DFT results

Q: What does PBEsol (partly with r2SCAN force constants) + T-matrix give for Zn on Si's site in 4H-SiC (P63mc) (4H polytype, hexagonal (h) Si site, charge -2) (remark: not checked against measurements; the defect's scattering is probably a little low; a charged defect's resonance can depend on the cell's size; from a small supercell, whose images affect the defect strongly)?
A: The lowest frequency of resonant phonon scattering, identified from phase shifts, sharp or broad is 5.2 THz.